{"compound": "SnSSe", "space_group": "C2/m, monoclinic", "system": "two-dimensional crystal, 2-layer", "method": "rev-vdW-DF2", "E_vac − E_VBM [eV]": 6.3}
{"compound": "CuPt-ordered Ga₂PAs", "space_group": "R3m, rhombohedral", "system": "(112̄0) face, film thickness 7.8 Å", "method": "PBEsol", "E_vac − E_VBM [eV]": 5.1}
{"compound": "WTe2", "system": "sheet", "method": "PBEsol", "E_vac − E_VBM [eV]": 4.8}
{"compound": "In₃Ga₅Se₈", "space_group": "Cm, monoclinic", "system": "two-dimensional crystal, number of layers: 1", "method": "PBE0@PBE", "E_vac − E_VBM [eV]": 6.6}
{"compound": "AlAs", "system": "thin (110)-oriented layer, thickness ≈ 12 Å", "method": "LDA", "E_vac − E_VBM [eV]": 5.5}
{"compound": "Mo3Se5S", "system": "sheet", "method": "AM05", "remark": "doubtful", "E_vac − E_VBM [eV]": 5.5}
{"compound": "Mo2S3Te", "space_group": "Cm", "system": "sheet, 2 layers", "method": "LDA", "remark": "doubtful", "E_vac − E_VBM [eV]": 6.1}
{"compound": "clinopyroxene MgGeO₃", "space_group": "C2/c, monoclinic", "system": "(001) face, film thickness 10.3 Å", "method": "HSEsol", "E_vac − E_VBM [eV]": 7.9}
{"compound": "Sb₂Te₃", "system": "two-dimensional crystal", "method": "HSE06+D3(BJ)", "E_vac − E_VBM [eV]": 5.1}
{"compound": "InGaSe₂", "space_group": "P6₃mc, hexagonal", "system": "two-dimensional crystal, 3-layer", "method": "HSE06@PBE", "remark": "doubtful", "E_vac − E_VBM [eV]": 6.0}
{"compound": "Ge2Sb4Se3Te5", "system": "neutral Te vacancy (site 1 of 5) in a sheet, 28-atom cell", "method": "SCAN", "remark": "doubtful", "E_vac − E_VBM [eV]": 5.6}
{"compound": "CdScInO₄", "space_group": "R3m, rhombohedral", "system": "(112̄0) face, film thickness 8.7 Å", "method": "HSE06+D3(BJ)", "E_vac − E_VBM [eV]": 6.4}
{"compound": "ZnGa₂S₄", "space_group": "R3̄m, rhombohedral", "system": "two-dimensional crystal, 2-layer", "method": "revPBE+D3(BJ)", "E_vac − E_VBM [eV]": 5.2}
{"compound": "CdSb2", "space_group": "Pna21", "system": "(100) surface, 17.0 Å film", "method": "PBE+D3(BJ)", "E_vac − E_VBM [eV]": 4.4}
{"compound": "Ge₂N₂O", "space_group": "Cmc2₁, orthorhombic", "system": "(010) face, film thickness 8.7 Å", "method": "PBE+D3", "E_vac − E_VBM [eV]": 6.5}
{"compound": "rutile GeO₂", "space_group": "P4₂/mnm, tetragonal", "system": "(100) face, film thickness 11.1 Å", "method": "PBEsol", "E_vac − E_VBM [eV]": 8.4}
{"compound": "HfTi₂Si₃C₆", "space_group": "Cm, monoclinic", "system": "(010) face, film thickness 4.8 Å", "method": "PBE", "E_vac − E_VBM [eV]": 4.2}
{"compound": "SnBiSbTe4", "space_group": "C2/m", "system": "sheet, 1 layer", "method": "rev-vdW-DF2", "E_vac − E_VBM [eV]": 5.2}
{"compound": "ZrTiO₄", "space_group": "I4̄m2, tetragonal", "system": "(100) face, film thickness 5.8 Å", "method": "PBEsol", "E_vac − E_VBM [eV]": 6.7}
{"compound": "chalcopyrite CuGaTe₂", "system": "(110) face, film thickness 8.5 Å", "method": "PBEsol", "E_vac − E_VBM [eV]": 4.8}
{"compound": "GaAlNP", "space_group": "R3m", "system": "(11-20) surface, 8.6 Å film", "method": "r²SCAN", "E_vac − E_VBM [eV]": 4.8}
{"compound": "CuCl", "space_group": "P4₂/ncm, tetragonal", "system": "two-dimensional crystal, 2-layer", "method": "PBE+D3(BJ)", "E_vac − E_VBM [eV]": 5.8}
{"compound": "rock-salt YN", "space_group": "Fm3̄m, cubic", "system": "(001) face, film thickness 7.3 Å", "method": "r²SCAN", "E_vac − E_VBM [eV]": 3.3}
{"compound": "BaBiS2F", "system": "sheet", "method": "r²SCAN", "E_vac − E_VBM [eV]": 5.6}